First-principles data

When rubidium potassium gold arsenide (RbK4AuAs2) [R-3m, rhombohedral] is calculated with PBEsol, the ΔHf is -0.41 eV atom⁻¹.
When TiZrZnMgN4 [P2/m, monoclinic] is calculated with PBEsol, the ΔHf is -1.16 eV atom⁻¹.
When AgCu2In intermetallic [Ama2, orthorhombic] is calculated with HSE06 (remark: doubtful: it includes the strain energy of another functional's geometry), the ΔHf is -0.01 eV atom⁻¹.
We ran PBEsol on LiZn2AlO4 [I-42m] and found that its ΔHf is -2.10 eV atom⁻¹.
We ran r2SCAN on Ba4AsBr4Cl [Immm, orthorhombic] and found that its ΔHf is -2.38 eV atom⁻¹.
When Ca3Ag2Ga intermetallic [P4/mmm, tetragonal] is calculated with r²SCAN+SOC, the ΔHf is -0.35 eV atom⁻¹.
We ran r2SCAN on HgCu2GeS2Te2 [Fmm2, orthorhombic] and found that its ΔHf is -0.22 eV atom⁻¹.
We ran r2SCAN on Ta5Nb3Pt4 intermetallic [I4mm, tetragonal] and found that its ΔHf is -0.47 eV atom⁻¹.
When AlAgSiTe3Se [P1, triclinic] is calculated with PBEsol, the ΔHf is -0.26 eV atom⁻¹.
When LiTeF6 [Fm-3m, cubic] is calculated with SevenNet-0 (machine-learned potential), the ΔHf is -2.23 eV atom⁻¹.
When calcium lead gallium oxide (CaPbGa2O5) [Cm, monoclinic] is calculated with MACE-MPA-0+D3(BJ) (machine-learned potential), the ΔHf is -2.11 eV atom⁻¹.
We ran r2SCAN on BeCdSn2Bi4 intermetallic [I-4, tetragonal] and found that its ΔHf is 0.12 eV atom⁻¹.
We ran r²SCAN+SOC on Ti6PdSn intermetallic [Pm-3, cubic] and found that its ΔHf is -0.34 eV atom⁻¹.
We ran r²SCAN+D3(BJ) on NbTaSb2O10 [Amm2, orthorhombic] and found that its ΔHf is -2.07 eV atom⁻¹.
When ZrLaSbO6 [P312, trigonal] is calculated with r2SCAN, the ΔHf is -2.92 eV atom⁻¹.
We ran HSE06 on B3GaN4 [P3m1, trigonal] (remark: doubtful: it includes the strain energy of another functional's geometry) and found that its ΔHf is -0.78 eV atom⁻¹.
When gold silicide (Au3Si) [Pmm2, orthorhombic] is calculated with PBEsol, the ΔHf is 0.09 eV atom⁻¹.
We ran HSE06 on SO2 (sulfur(IV) oxide) [Ama2, orthorhombic] (remark: doubtful: it includes the strain energy of another functional's geometry) and found that its ΔHf is -0.84 eV atom⁻¹.
When indium aluminum phosphide (InAl4P5) [I-4, tetragonal] is calculated with PBEsol, the ΔHf is -0.50 eV atom⁻¹.
When Mg7In intermetallic [Fm-3m, cubic] is calculated with PBEsol, the ΔHf is -0.04 eV atom⁻¹.
When magnesium vanadium oxide (Mg2V3O8) [P63mc, hexagonal] is calculated with HSE06 (remark: doubtful: the cells may differ in a second way, such as a distortion that only some of them made, so their differences needn't come from the stated change), the ΔHf is -2.67 eV atom⁻¹.
We ran r2SCAN on hafnium titanium germanide (HfTiGe) [Ima2, orthorhombic] and found that its ΔHf is -0.64 eV atom⁻¹.
We ran PBEsol on HfAg2 intermetallic [P6/mmm, hexagonal] and found that its ΔHf is -0.06 eV atom⁻¹.
We ran BLYP on cesium cobalt phosphide (CsCo2P2) [I4/mmm, tetragonal] and found that its ΔHf is -0.59 eV atom⁻¹.
We ran LDA on In6PAs3Sb2 [P3m1, trigonal] (remark: doubtful: it includes the strain energy of another functional's geometry) and found that its ΔHf is -0.12 eV atom⁻¹.
We ran LDA on lithium thallium phosphide (Li2TlP) [Fm-3m, cubic] and found that its ΔHf is -0.38 eV atom⁻¹.
We ran PBEsol on Ta4WRu3 [I4/mmm] and found that its ΔHf is -0.29 eV atom⁻¹.
When Ba2CaB2Se6 [C2/m] is calculated with PBEsol, the ΔHf is -1.14 eV atom⁻¹.
We ran LDA on Cd2SnSiAs4 [I-4] and found that its ΔHf is -0.09 eV atom⁻¹.
We ran TPSS on Ga3Al2N4P [R3m] (remark: doubtful: it includes the strain energy of another functional's geometry) and found that its ΔHf is -0.67 eV atom⁻¹.
We ran PBEsol on MgPt3Ag2 intermetallic [P-3m1, trigonal] and found that its ΔHf is -0.19 eV atom⁻¹.
We ran PBEsol+D3(BJ) on Ba5Bi2OTe [P4/mmm] (remark: doubtful: it includes the strain energy of another functional's geometry) and found that its ΔHf is -1.53 eV atom⁻¹.